Simulation summary

At the r²SCAN level, Ti$_5$P$_3$ (P6$_3$/mcm, #193) shows a Δa/a (%) per 1% ΔV/V of 0.32 and a per cent change in c-axis length for a unit-cell volume change of 1 per cent of 0.36.